DFT results

According to transition-state theory on optB88-vdW//r2SCAN+rVV10, the reaction O-H* + GaCl3 → O-GaCl2* + HCl at a full inhibitor layer of aniline (bound by aniline + OH* → C6H6N* + H2O; 4.2 per nm²) on a-HfO2 (6.7 OH/nm²) (at a gas pressure of 10 Pa, in a 1.19 nm² simulation cell) (remark: not checked against measurements; one patch of a glass that a learned potential made; with estimated vibrations) has a log10 of the rate constant of the reaction from the adsorbed state in s⁻¹ (250 °C) of -1.8. According to transition-state theory on ωB97M-V//r2SCAN+rVV10, the reaction O-[C3H9Si]* + InMe3 → O-InMe2* + [C3H9Si]Me (InMe3 = trimethylindium) at a full inhibitor layer of (dimethylamino)trimethylsilane (bound by SiMe3(NMe2) + H* → SiC3H9* + C2H7N; 2.7 per nm²) on amorphous Al2O3 with 7.2 OH per nm² (1.11 nm² cell, gas at 10 Pa) (remark: not checked against measurements; one patch of a glass that a learned potential made; the slab has a lower form; with estimated vibrations) has a log10 of the rate constant of the reaction from the adsorbed state in s⁻¹ (250 °C) of -4.7. At the transition-state theory on rev-vdW-DF2//r2SCAN+rVV10 level, the reaction Mo(C6H6)2 → Mo(C6H6)* + C6H6* at a full inhibitor layer of butanethiol (bound by BuSH → C4H9S* + ½ H2; 6.1 per nm²), less one molecule per cell, on bare W(110) surface (at a gas pressure of 10 Pa, in a 1.48 nm² simulation cell) (remark: not checked against measurements; from a constrained structure, not a true saddle; the inhibitors move aside, over an unknown barrier; the reference layer relaxed to a lower form; the top may be a constrained point on the way into the layer; with estimated vibrations) shows a log10 of the rate constant of the reaction from the adsorbed state in s⁻¹ (250 °C) of -37.9. At the transition-state theory on HSE06-D3(BJ)//r2SCAN+rVV10 level, the reaction O-[C3H9Si]* + Si(OH)(OtBu)3 → O-Si(OtBu)3* + [C3H9Si]OH (Si(OH)(OtBu)3 = tris(tert-butoxy)(hydroxy)silane) at a full inhibitor layer of (dimethylamino)trimethylsilane (bound by SiMe3(NMe2) + H* → SiC3H9* + C2H7N; 0.7 per nm²) on SiOCH model surface of methylated a-SiO2 (2.8 Si-CH3/nm², 1.4 OH/nm²) (at a gas pressure of 10 Pa, in a 1.45 nm² simulation cell) (remark: not checked against measurements; a higher saddle may lie on the way; from a constrained structure, not a true saddle; one patch of a glass that a learned potential made; the slab may have a lower form; with estimated vibrations) shows a log10 of the rate constant of the reaction from the adsorbed state in s⁻¹ (250 °C) of -20.6. At the transition-state theory on optB88-vdW//r2SCAN+rVV10 level, the reaction [C6H5N]H* + HfCp(OMe)3 → [C6H5N]Hf(C5H5)(OMe)2* + MeOH (HfCp(OMe)3 = (cyclopentadienyl)trimethoxohafnium) at a full inhibitor layer of aniline (bound by aniline → C6H6N* + ½ H2; 5.4 per nm²), less one molecule per cell, on bare Cu(111) (1.48 nm² cell, gas at 10 Pa) (remark: not checked against measurements; with estimated vibrations) shows a log10 of the rate constant of the reaction from the adsorbed state in s⁻¹ (250 °C) of -15.8. According to transition-state theory on r2SCAN+rVV10, the reaction [O]* + Ru(tmm)(CO)3 → [O]Ru(tmm)(CO)2* + CO (Ru(tmm)(CO)3 = tricarbonyl(trimethylenemethane)ruthenium) at a full inhibitor layer of acetic acid (bound by AcOH → C2H3O* + O* + ½ H2; 3.9 per nm²), less one molecule per cell, on bare Mo(110) surface (at a gas pressure of 10 Pa, in a 1.54 nm² simulation cell) (remark: not checked against measurements; from a constrained structure, not a true saddle; the top may be a constrained point on the way into the layer; with estimated vibrations) has a log10 of the rate constant of the reaction from the adsorbed state in s⁻¹ (250 °C) of 10.8, a log10 of the reverse rate constant in s⁻¹ (250 °C) of 5.6 and a log10 of the forward rate per site in s⁻¹, ignoring the reverse reaction (250 °C) of 3.0. At the transition-state theory on rev-vdW-DF2//r2SCAN+rVV10 level, the reaction [C11H26NSi]* + HfCp(NMe2)3 → NMe2* + [C11H26NSi]Hf(C5H5)(NMe2)2* (HfCp(NMe2)3 = (cyclopentadienyl)tris(dimethylamido)hafnium) at a full inhibitor layer of (dimethylamino)dimethyl(octyl)silane (bound by SiMe2(nOct)(NMe2) → SiC12H28N* + ½ H2; 1.9 per nm²), less one molecule per cell, on bare Ru(0001) (1.57 nm² cell, gas at 10 Pa) (remark: not checked against measurements; from a constrained structure, not a true saddle; the reference layer relaxed to a lower form; with estimated vibrations) shows a log10 of the rate constant of the reaction from the adsorbed state in s⁻¹ (250 °C) of -22.4. According to transition-state theory on ωB97M-V//r2SCAN+rVV10, the reaction O-H* + MoO2Cl2 → O-MoO2Cl* + HCl at a full inhibitor layer of ethanol (bound by EtOH + OH* → C2H5O* + H2O; 3.4 per nm²), less one molecule per cell, on amorphous MoO3 surface bearing 4.1 OH groups per square nanometer, a model of the native oxide on Mo metal (at a gas pressure of 10 Pa, in a 1.46 nm² simulation cell) (remark: not checked against measurements; from a constrained structure, not a true saddle; one patch of a glass that a learned potential made; with estimated vibrations) has a log10 of the rate constant of the reaction from the adsorbed state in s⁻¹ (400 °C) of 6.2.